monoclinic AgAl$_2$PdTa$_2$ (space group C2/m) by EAM (force field) (remark: doubtful: it relaxed to a cell whose proportions differ from the given one's by over 8%) -> arithmetic mean of the Voigt and Reuss shear moduli 40.12 GPa, modulus of elasticity (Hill average) 110.1 GPa, Poisson's ratio ν$_H$ in the Hill approximation 0.372, speed of sound (longitudinal, polycrystalline) 4.395 km s⁻¹, speed of sound (shear waves, polycrystal) 1.982 km s⁻¹, Debye temperature from elastic constants 258.4 K
PdFeOTe (space group P4/nmm) by MACE-MPA-0 (machine-learned potential) (remark: doubtful: this method may have relaxed the cell to another structure than the given one) -> volume per atom 17.5 Å³ per atom
HfAg2In (space group F-43m) by DFT-LDA -> computed band gap 0.00 eV
tetragonal AgLi$_5$O$_8$Sb$_2$ (space group P$\bar{4}$) by HSE06 hybrid DFT -> computed band gap 2.50 eV
tetragonal CdHg$_2$Se$_5$Zn$_2$ (space group I$\bar{4}$m2) by Stillinger-Weber (force field) -> volume per atom 25.8 Å³ per atom
tetragonal Ru$_3$Ti$_2$Zr (space group P4/mmm) by HSE06 hybrid DFT -> computed band gap 0.00 eV
AlO6Sr2Zr (space group Fm-3m), with the lattice vectors of Sr2TiAlO6 by DFT-LDA -> computed band gap 0.00 eV
rhombohedral Mg$_2$Pb$_3$ (space group R$\bar{3}$m), sheared by +1.2% between the [0001] and [11$\bar{2}$0] axes by DFT (PBEsol) -> mean NN distance 3.176 angstrom, shortest Pb nearest-neighbour distance 3.163 angstrom, distance from lead to the furthest atom in its first coordination sphere 3.572 angstrom
HfV2Al4 (space group I4/mmm) by PET-OMat-S (machine-learned potential) -> volume per atom 15.8 Å³ per atom
tetragonal BrHfI$_5$Rb$_2$ (space group I4mm), at the lattice parameters of Cs$_2$HfBrI$_5$ by HSE06 hybrid DFT -> computed direct gap E$_g$,dir 3.110 eV
monoclinic Ag$_3$GaO$_8$P$_2$ (space group C2/m) by MACE-MPA-0 (machine-learned potential) (remark: without LO-TO splitting) -> maximum zone-center phonon frequency (no LO-TO splitting) 1053 cm-1
rhombohedral Ag$_2$As$_3$CuSr$_3$ (space group R32), -2% biaxial strain parallel to (10$\bar{1}$0) by r2SCAN meta-GGA (remark: without LO-TO splitting) -> maximum zone-center phonon frequency (no LO-TO splitting) 227 cm-1
Pb5Se4Te (space group C2/m), +1.5% uniaxial strain along [001], other dimensions held by HSE06 hybrid DFT -> mean NN distance 3.092 angstrom, shortest Te nearest-neighbour distance 3.211 angstrom, distance from tellurium to the furthest atom in its first coordination sphere 3.236 angstrom
trigonal AlGa$_2$InP$_4$ (space group P3m1) by DFT (PBEsol) -> lowest q = 0 optical phonon frequency ν$_{opt}$ (minus sign if imaginary) 50.91 cm-1
monoclinic BiIn$_2$SbSe$_4$ (space group P2/m), +1.6% biaxial strain parallel to (001) by DFT-LDA -> lowest q = 0 optical phonon frequency ν$_{opt}$ (minus sign if imaginary) 37.23 cm-1
monoclinic Au$_2$F$_8$Mg (space group C2/m), -4.5% biaxial strain parallel to (001), zero out-of-plane strain by PBE0 -> computed band gap 4.54 eV